According to MACE-MPA-0 (machine-learned potential), neutral Te_In in indium monotelluride (space group #225) (32-atom cell, Te-rich) has a formation energy E_f of 0.17 eV.

At the PBEsol level, Al₅InPAs₅ (space group #6) shows an E_form of -0.40 eV per atom.

According to r²SCAN, NbVB₄ (space group #71) (remark: doubtful: it includes the strain energy of another functional's geometry) has an E_form of -0.73 eV per atom.

At the PBEsol level, AuCuSnBi (space group P3m1) (remark: doubtful) shows a mean Fermi speed of 7.748 10⁵ m/s.